Simulation summary

formula & space group & method & result \\
\hline
WAlO4 & Cmmm & optB88-vdW & density of electronic states g(E) within roughly 0.4 eV on either side of the Fermi level 0.210 states/eV per atom \\
monoclinic MnPSe4 & C2/m & rVV10 & net spin moment 0.37 μB/atom \\